Within PET-OMat-S (machine-learned potential), monoclinic NbMo5N6 (C2/m) is found to have an energy of formation of -0.56 eV per atom.

trigonal AuSbTe2 (P3m1) was studied in GGA-PBE, where its energy of formation equals 0.11 eV per atom.

NaLaPb2O6 (Amm2) was studied in GGA-PBEsol, where its energy of formation equals -1.62 eV per atom.

Within MACE-MPA-0 (machine-learned potential), trigonal WVSeTe3 (P3m1) (remark: doubtful: it includes the strain energy of another functional's geometry) is found to have an energy of formation of -0.30 eV per atom.